formula; space group; case; functional; remark; wavenumber of the lowest-lying optical phonon at the Brillouin zone centre (negative if imaginary) [cm^-1]
Co₂AgCu₂; I4mm, no. 107; -; EAM (force field); -; 83.47
VPd7; Fm-3m; -; MACE-MPA-0 (machine-learned potential); -; 39.45
CuTi2Te4; C2/m; -; PBEsol; -; 62.82
CaCdZn₂O₄; P3m1, no. 156; -; MACE-MPA-0 (machine-learned potential); -; 36.99
BaLa₂Cu; R3̄m, no. 166; -; PET-OMat-S (machine-learned potential); doubtful: it relaxed to a cell whose proportions differ from the given one's by over 8%; 28.11
CaAgGa₃; I4̄m2, no. 119; -; HSE06; -; 68.57
Ru₂NiAl₂; I4mm, no. 107; -; PET-OMat-S (machine-learned potential); -; 135.7
Sr2MgS3; P-3m1; -; PET-OMAD-S (machine-learned potential); -; 89.93
CsVS2O8; C2/m; -; PET-OMat-S (machine-learned potential); -; 50.68
YAuPb; P6₃/mmc, no. 194; -; PBEsol; -; -83.17
C10H18Br2N4S2Sn; P-1; at 0.5 GPa; PET-OMat-S+D3(BJ) (machine-learned potential); -; 41.09
Pt₅S; C2/m, no. 12; -; PBEsol; -; -137.0
CS₂; P4₂/mnm, no. 136; at 6 GPa; LDA; -; 97.94
Pt₅CuP; P4/mmm, no. 123; -; PBEsol; -; 59.04
CuFeSb; P4/nmm; -; PBEsol; -; 89.56
Lu₆As₂Sb₃Bi; C2/m, no. 12; -; MACE-MPA-0 (machine-learned potential); -; 39.99
MgMnRu₄Ga₂; P4/mmm, no. 123; -; PET-OMat-S (machine-learned potential); -; 70.35
C₁₀H₈Br₂Cl₂N₂Pd; P1̄, no. 2; -; HSE06+D3(BJ); -; 40.62
Mo₃GaC₂; P6₃/mmc, no. 194; -; PBEsol; -; 54.16
Fe₂Mn; Cmcm, no. 63; -; LDA; -; 149.6
ordered Fe₂Ga₀.₅Al₀.₅N; P6̄m2, no. 187; -; PET-OMat-S (machine-learned potential); -; 73.62
Y₄CoCuS₂; Amm2, no. 38; -; SevenNet-0 (machine-learned potential); -; 53.53
Co₅Pd₂; C2/m, no. 12; -; SevenNet-0 (machine-learned potential); -; 83.09
C₈H₁₂N₄; P1̄, no. 2; at 1 GPa; r²SCAN+D3(BJ); -; 85.46